{"formula": "cubic Y3Pd20P6", "sg": "No. 225", "xc": "DFT (r2SCAN)", "permittivity at 633 nm (ε1)": -1.7}